{"formula": "RuRh2Pt", "sg": "I-4m2", "case": "(100) surface, 9.5 Å film", "xc": "TM", "work function [eV]": 5.23}
{"formula": "Ca3PtGa3Sn2", "sg": "P-62m", "case": "(10-10) surface, 6.2 Å film", "xc": "r²SCAN", "work function [eV]": 3.59}
{"formula": "Pd3Pt4Sb", "sg": "I4/mmm", "case": "(100) face, thickness t = 6.0 Å", "xc": "GGA-PBEsol", "work function [eV]": 5.21}
{"formula": "Pd4PtRh", "sg": "C2/m", "case": "(001) face, thickness t = 8.4 Å", "xc": "HSE12", "work function [eV]": 5.20}
{"formula": "Al2Pt8Rh", "sg": "C2/m", "case": "(001) face, thickness t = 5.9 Å", "xc": "WC", "work function [eV]": 4.84}
{"formula": "Au3Ag2In2", "sg": "C2/m", "case": "(100) surface, 11.8 Å film", "xc": "r²SCAN", "work function [eV]": 4.37}
{"formula": "Ca2La3Ir2", "sg": "C2/m", "case": "(110) surface, 7.5 Å film", "xc": "TASK", "work function [eV]": 2.20}
{"formula": "Pt2Ta", "sg": "I4/mmm", "case": "(001) face, thickness t = 12.6 Å", "xc": "HSEsol", "work function [eV]": 5.65}
{"formula": "ZnAgMn", "sg": "P4/nmm", "case": "(110) face, thickness t = 5.9 Å", "xc": "GGA-PBEsol", "work function [eV]": 4.63}
{"formula": "PdRhLaSbAs", "sg": "P4/nmm", "case": "(100) face, thickness t = 4.5 Å", "xc": "GGA-PBEsol", "work function [eV]": 3.86}
{"formula": "MoSi2-type Al2Os", "case": "(001) face, thickness t = 8.3 Å", "xc": "sX-LDA", "remark": "doubtful", "work function [eV]": 3.21}
{"formula": "Y2RuIn3", "sg": "P63/mmc", "case": "(10-10) surface, 15.0 Å film", "xc": "HSE", "work function [eV]": 3.41}
{"formula": "ZnPd2Fe", "case": "(110)-oriented slab, ca. 8 Å thick, outermost zinc exchanged for indium", "xc": "GGA-PBEsol", "work function [eV]": 4.55}
{"formula": "Sc3GaO", "case": "(110) film, about 13 Å thick (on the ordered crystal's own axes), with In for the outermost Sc", "xc": "HSE", "work function [eV]": 4.03}
{"formula": "Sn3Au3K", "sg": "Pmmn", "case": "(001) face, thickness t = 9.3 Å", "xc": "r²SCAN", "work function [eV]": 4.35}
{"formula": "IrB", "sg": "Pnma", "case": "(001) face, thickness t = 8.1 Å", "xc": "LDA", "work function [eV]": 4.98}